{"compound": "Ag2MgGeS4", "space_group": "No. 82", "method": "r2SCAN", "Fröhlich coupling constant α for electrons": 0.502, "polaron binding energy for electrons [meV]": 18, "polaron mass for electrons [m0]": 0.25, "mean polar LO phonon energy [meV]": 37}
{"compound": "LaZnSn", "space_group": "P63/mmc", "method": "r2SCAN + spin-orbit coupling", "remark": "The undoped crystal's own electrons and holes change the coefficient by 10 μV/K or more up to 10²⁰ per cm³ at 300 K, up to 10²¹ at 600 K and up to 10²¹ at 900 K, and the second set's often at heavier doping and lower temperature too. Those values, of which some even have their sign reversed, hang on the overlap, and on giving electrons and holes the same relaxation time. r2SCAN can close a real gap. HSE06 gives these bands no gap", "Seebeck coefficient along a at zero doping and T = 300 K [μV/K]": -23, "Seebeck coefficient along a at zero doping and T = 600 K [μV/K]": -39, "Seebeck coefficient along a at zero doping and T = 900 K [μV/K]": -45, "intrinsic Seebeck coefficient along the c axis at 300 K [μV/K]": -20, "intrinsic Seebeck coefficient along the c axis at 600 K [μV/K]": -34, "intrinsic Seebeck coefficient along the c axis at 900 K [μV/K]": -37}
{"compound": "3R-GaSe", "method": "r2SCAN+rVV10", "αV/3 at 300 K [×10⁻⁶ K⁻¹]": 9.8, "mean coefficient of linear thermal expansion from 300 to 1000 K [×10⁻⁶ K⁻¹]": 10.2, "coefficient of thermal expansion at 300 K in the full quasiharmonic approximation [×10⁻⁶ K⁻¹]": 10.5, "thermodynamic Gruneisen parameter (300 K)": 0.47, "thermal pressure coefficient γV at 300 K [MPa/K]": 0.74, "ZPE-induced relative change in equilibrium volume [% of volume]": 0.35, "experiment": "GaSe (phase not stated): linear thermal expansion coefficient = 10.8 10⁻⁶/K (single crystal, 300 K)"}
{"compound": "Rb2CoS2", "space_group": "No. 72", "system": "absolute temperature 300 K", "method": "r2SCAN+rVV10", "50% quantile of the κL-weighted phonon frequency distribution for a 100 nm grain size [cm-1]": 41, "90% quantile of the κL-weighted phonon frequency distribution for a 100 nm grain size [cm-1]": 121}
{"compound": "CrMoSe2S2", "space_group": "No. 187", "system": "absolute temperature 300 K", "method": "r2SCAN+rVV10", "lattice thermal conductivity κL [W/(m·K)]": 42, "lattice contribution to thermal conductivity in the isotopically pure limit [W/(m·K)]": 48, "lattice contribution to the thermal conductivity with 100 nm grains [W/(m·K)]": 19, "phononic thermal diffusivity [mm²/s]": 22, "isochoric heat capacity per unit volume [MJ/(m³ K)]": 1.92, "anharmonic phonon linewidth as a percentage of phonon frequency (weighted by heat capacity)": 0.41}
{"compound": "paraelectric SbSI", "space_group": "Pnma", "method": "HSE06", "electronic dielectric constant": 8.68, "index of refraction (n)": 2.95, "optical birefringence": 0.933, "optical reflectivity at photon energies below Eg": 0.243, "electronic polarisability [Å³ per formula unit]": 15.5, "experiment": "SbSI (phase not stated): electronic permittivity = 10 (along c, 295 K), refractive index = 3.2 (middle principal value)"}
{"compound": "TiRhAs", "space_group": "F-43m", "system": "holes", "method": "HSE06 + spin-orbit coupling", "absolute Seebeck coefficient S(T = 600 K) at doping level N = 1e+18 cm⁻³ [μV/K]": 674, "absolute Seebeck coefficient S(T = 600 K) at doping level N = 1e+19 cm⁻³ [μV/K]": 477, "absolute Seebeck coefficient S(T = 600 K) at doping level N = 1e+20 cm⁻³ [μV/K]": 285, "absolute Seebeck coefficient S(T = 600 K) at doping level N = 1e+21 cm⁻³ [μV/K]": 123}
{"compound": "sigma-Ni2P2O7", "space_group": "P21/c", "method": "r2SCAN+U", "net magnetic moment μ [μB per atom]": 0.00}
{"compound": "Pr3Si2O7Cl3", "space_group": "No. 4", "system": "absolute temperature 600 K", "method": "r2SCAN", "lattice thermal conductivity κL [W/(m·K)]": 0.95, "lattice contribution to thermal conductivity in the isotopically pure limit [W/(m·K)]": 0.96, "lattice contribution to the thermal conductivity with 100 nm grains [W/(m·K)]": 0.88, "phononic thermal diffusivity [mm²/s]": 0.41, "isochoric heat capacity per unit volume [MJ/(m³ K)]": 2.35, "anharmonic phonon linewidth as a percentage of phonon frequency (weighted by heat capacity)": 5.9}
{"compound": "spinel CdMn2O4", "system": "absolute temperature 300 K", "method": "r2SCAN+U", "intragranular κ_lat along the a axis (grain size 100 nm) [W/(m·K)]": 7.8, "lattice contribution to the thermal conductivity along b within one grain of size 100 nm [W/(m·K)]": 7.8, "c-axis lattice thermal conductivity of a single 100 nm grain [W/(m·K)]": 3.3}
{"compound": "BaZnP2O7", "space_group": "No. 2", "system": "absolute temperature 600 K", "method": "r2SCAN", "50% thermal conductivity accumulation frequency [cm-1]": 51, "90% thermal conductivity accumulation frequency [cm-1]": 611}
{"compound": "Ge3As2Te6", "space_group": "No. 160", "method": "r2SCAN + spin-orbit coupling", "remark": "The undoped crystal's own electrons and holes change the coefficient by 10 μV/K or more up to 10²⁰ per cm³ at 300 K, up to 10²⁰ at 600 K and up to 10²⁰ at 900 K, and the second set's often at heavier doping and lower temperature too. Those values hang on the overlap, and on giving electrons and holes the same relaxation time. r2SCAN can close a real gap. HSE06 gives these bands no gap", "σa/τ (undoped, 300 K) [×10¹⁸ per Ω m s]": 26, "σa/τ (undoped, 600 K) [×10¹⁸ per Ω m s]": 31, "σa/τ (undoped, 900 K) [×10¹⁸ per Ω m s]": 37}